[r2SCAN with spin-orbit coupling] tetragonal Ga₂GeTe (I4̄2d): r²SCAN single-axis weight of the spin polarisation at the bottom of the conduction band = 50 %, r²SCAN-calculated overall uniaxial share of spin polarisation at the conduction band edge = 50 %, valence-band-edge valley splitting calculated with r²SCAN = 0.000 meV
[r2SCAN+rVV10] ThSi2-type YSi₂: density ρ = 4.22 g cm⁻³, formation energy ΔEcp relative to the most competing phases = 74 meV atom⁻¹, cohesive energy Ec = 5.25 eV per atom, density of states at the Fermi energy = 0.41 per eV per atom; vs experimental value: density 4.39 g/cm³ (tetragonal, theoretical density)
[r²SCAN] orthorhombic SnKCsF₄ (Pnma): density ρ = 4.01 g cm⁻³, formation energy ΔEcp relative to the most competing phases = 33 meV atom⁻¹, cohesive energy Ec = 3.93 eV per atom
[isotropic Eliashberg theory in PBEsol] rhombohedral Y₂PI₂ (R3̄m): superconducting transition temperature from isotropic Eliashberg theory = 0.0 K
[HSE] Na5AlS4 (P-42m): computed minimum direct band gap = 3.90 eV, density ρ = 1.76 g cm⁻³, formation energy ΔEcp relative to the most competing phases = 83 meV atom⁻¹
[r2SCAN+rVV10] rhombohedral Sb₂TeCl (R3̄m): density ρ = 5.23 g cm⁻³, formation energy ΔEcp relative to the most competing phases = 36 meV atom⁻¹, cohesive energy Ec = 2.74 eV per atom
[the Bethe-Salpeter equation (on r2SCAN's bands)] K2PdBr4 (P4/mmm): lowest singlet exciton binding energy from the Bethe–Salpeter equation = 1.744 eV, energy of the first bright exciton relative to the lowest singlet exciton = 1547 meV, total oscillator strength of the lowest bright exciton = 0.23 per nm³, singlet–triplet energy gap ΔEST = 575.2 meV
[HSE06+D3] rhombohedral GaPSe₃ (R3̄): computed minimum direct band gap = 2.53 eV, density ρ = 4.50 g cm⁻³, formation energy ΔEcp relative to the most competing phases = 44 meV atom⁻¹
[rev-vdW-DF2] tetragonal AcSbTe (P4/nmm): volume = 33.6 A^3/atom
[r2SCAN+rVV10] tetragonal In₂BaTl₂I₆ (I4/mmm): density ρ = 5.85 g cm⁻³, cohesive energy Ec = 2.88 eV per atom
[r²SCAN] tetragonal Al₂Au₂Sr (I4/mmm): density ρ = 8.29 g cm⁻³, formation energy ΔEcp relative to the most competing phases = -18 meV atom⁻¹, cohesive energy Ec = 3.87 eV per atom, density of states at the Fermi energy = 0.49 per eV per atom
[GGA-PBEsol] orthorhombic NaHSe (Pmn2₁): dn_avg/dP = 36.54 10⁻³ per GPa, maximum stress-optic coefficient = 74.88 per TPa, largest longitudinal-mode acousto-optic figure of merit = 236.74 10⁻¹⁵ s³/kg
[HSE] tetragonal Hg₂CsAsI₂ (P4̄m2): computed minimum direct band gap = 1.35 eV, computed band gap with SOC = 1.18 eV
[r2SCAN+rVV10] orthorhombic RhSi: enthalpy of formation = -0.85 eV per atom; vs experimental value: RhSi (P213): formation enthalpy -122.17 kJ/mol
[PET-OMat, anharmonic (SCPH), on a structure that the potential relaxed and DFT didn't] orthorhombic AuRb₃Ge₄ (Pmmn), temperature: 300: minimum static SCPH frequency in the supercell at room temperature with a machine-learning interatomic potential = 12 1/cm, lowest cell-doubling ω_static (SCPH, 300 K, MLIP) = 12 1/cm, σ^A(300 K) from SCPH using an ML potential = 0.37, F_vib(300 K, SCPH, MLIP) = -76.8 meV atom⁻¹, lowest temperature of dynamical stability from SCPH with an MLIP = 0.0 K
[r2SCAN+rVV10] orthorhombic BaH₂ (Pnma): enthalpy of formation = -0.66 eV per atom; vs experimental value: formation enthalpy -40.9 kcal/mol (distorted PbCl2 type)